Q: What does HISS give for the (100) surface plane of InAl₂P₂As [I4̄m2, #119] (thickness t = 6.0 Å)?
A: The electron affinity χ is 4.75 eV.

Task: estimate the MS1 result for the (110) surface plane of zirconium copper gallium selenide ZrCuGaSe₃ [Cmcm, #63] (thickness t = 10.8 Å).
Answer: electron affinity χ 4.09 eV

Task: estimate the r²SCAN result for the (010) surface of LiAuP2 [C2/m] (4.8 Å film).
Answer: electron affinity χ 3.34 eV

Q: What does PBEsol give for the (0001) surface plane of hexagonal K₃Bi [P6₃/mmc, #194] (thickness t = 5.4 Å)?
A: The electron affinity χ is 1.99 eV.

Task: estimate the PBEsol result for the (100) surface plane of palladium telluride PdTe₅ [P2/m, #10] (thickness t = 5.1 Å).
Answer: electron affinity χ 4.79 eV

Task: estimate the HSE12s result for the (111) surface plane of sodium palladium hydride Na₂PdH₆ [Fm3̄m, #225] (thickness t = 4.2 Å).
Answer: electron affinity χ 1.74 eV

Q: What does rev-vdW-DF2 give for a nanosheet of InGa₃Se₃S [Pm, #6] (2-layer slab) (remark: doubtful)?
A: The electron affinity χ is 4.59 eV.

Q: What does mBEEF give for the (110) surface plane of Ag₂In₂GeO₆ [C2/m, #12] (thickness t = 9.4 Å)?
A: The electron affinity χ is 4.18 eV.